First-principles data

We ran r²SCAN with HSE06 band edges on a F_O center in Sc4In2O9 (P-3c1, #165) (6f site at (0.31, 0, 0.25)) and found that its number of unpaired electrons (q = +1) is 0.00, its number of unpaired electrons (q = 0) is 1 and its number of unpaired electrons (q = -1) is 0.00.
When a random alloy of (InxLa1−x)2O3 (x = 0.625) (Ia-3, #206) is calculated with r2SCAN, the mixing energy is 80.3 meV atom⁻¹, the symmetric Margules parameter W is 0.856 eV per shared site, the mass density is 6.58 g cm⁻³ and the deviation from Vegard's law, (V − V_Vegard)/V_Vegard is -0.2 %.
We ran r²SCAN with HSE06 band edges on a Sb_Sn center in MgSn2O3 (Pnma, #62) (4c site (0.36, 0.25, 0.83)) and found that its (−/3−) thermodynamic transition level above the valence band edge is 1.38 eV and its (−/3−) thermodynamic transition level below the conduction band edge is 0.24 eV.
When the (011) surface of BaSm2CoO5 (Immm) (ending in half a plane of Ba over O, from the bulk band edges) is calculated with HSE06 (remark: 4f levels left out), the IP is 3.25 eV.
We ran r2SCAN on the (010) facet of La3Cu2Al3 (Cmcm, #63) (outermost layer La, subsurface 2 La) and found that its vacuum work function is 2.60 eV.
When a H_i center in MgCN2 (P6_3/mmc, #194) (in the growth environment that most promotes this defect) is calculated with r²SCAN with HSE06 band edges, the midgap formation energy is 2.55 eV.
We ran RPA+ on HSE06's orbitals on diffusion of the As_Si-V_Si complex in Si (diamond-cubic, neutral, unpaired electrons: 1) (remark: The program warned of gap_may_close and lost_moment; this method missed its lab check) and found that its migration barrier in all three dimensions is 1.09 eV.
We ran r2SCAN on the (001) facet of MnCo3Ga4 (P4/mmm, #123) (outermost layer half a plane of Mn, subsurface Ga) and found that its sphere-integrated magnetisation of the outermost manganese atoms is 4.05 μB and its sphere-integrated magnetisation of the outermost cobalt atoms is 0.78 μB.